rhombohedral Y4MnFe2B6 in R-3m, #166; DFT-PBE; magnetic moment per atom 0.0 μB/atom
GaAl4P4As in R3m, at 8 GPa; DFT (r2SCAN); electron band mass 0.31 m0
monoclinic Co2GeSi in P21, #4; DFT-PBEsol; average distance from the Co site to its 13 nearest neighbors 2.563 Å
ScInN2 in R-3m, at 8 GPa; PBE0; calculated smallest valence-to-conduction band gap at the same k-point 4.818 eV